{"formula": "Si2GeO6", "sg": "C222", "xc": "r2SCAN", "remark": "doubtful: it includes the strain energy of another functional's geometry", "ΔE_mix vs. P6422 SiO2 and P6422 GeO2 [meV atom⁻¹]": 3.504}